## β-phase Si₃N₄ (0001) facet with areal densities [Cl] = 6.0 nm⁻² and [NH] = 6.0 nm⁻², reaction Cl* + BuSH → SBu* + HCl (BuSH = butanethiol), supercell area 1.50 nm², p_gas = 10 Pa
transition-state theory on rev-vdW-DF2//r2SCAN+rVV10 results
remark: not checked against measurements
Arrhenius activation energy for product desorption into the gas phase at 250 °C: 0.13 eV
lg(k_des/s⁻¹) for gaseous product desorption, T = 250 °C: 12.9